First-principles data

t-HfO2:B (P42/nmc) with 12.5% B on the cation sublattice and 3.12% charge-compensating V_O on the O sublattice, stress-free, Hf28B4O62 SQS supercell, one configuration; r²SCAN+rVV10 (remark: the tetragonal cell is distorted, and is tetragonal only on average); effective number of nearest neighbors of B: 3.4; average first-shell bond length of B: 1.465 angstrom; effective number of nearest neighbors of Hf: 6.1; average first-shell bond length of Hf: 2.102 angstrom; effective number of nearest neighbors of O: 2.7; average first-shell bond length of O: 1.960 angstrom